NiRu4V3 (space group I4/mmm), (100) facet, thickness t = 8.4 Å; DFT-r2SCAN; mean NN distance: 2.458 Å; height difference between the highest and lowest nuclei in the film: 6.575 Å; min. internuclear distance: 2.373 Å
In2NY6 (space group Fm-3m); PET-OMat-S (machine-learned potential); polycrystalline longitudinal elastic wave velocity vl: 4.536 km s⁻¹; polycrystalline shear wave velocity: 2.684 km s⁻¹; θD from elastic constants: 300.4 K